Formula, Space group, Theory, Remark, Phonon thermal conductivity along a at 300 K from the BTE with HSE06 force constants [W m⁻¹ K⁻¹], Phononic thermal conductivity κph parallel to the crystallographic b axis at 300 K from the BTE at the HSE06 level [W m⁻¹ K⁻¹], BTE-predicted c-direction phonon thermal conductivity κph at 300 K in HSE06 [W m⁻¹ K⁻¹], "Mean phonon thermal conductivity κph at 300 K for isotopically pure material (Boltzmann transport, HSE06) [W m⁻¹ K⁻¹]", Phonon thermal conductivity in the direction of highest conductivity at 300 K from HSE06 Boltzmann transport calculations [W m⁻¹ K⁻¹]
Ni3V2O8, Cmce, HSE06, without scattering by spins, 9.71, 8.73, 11.60, 10.09, 11.60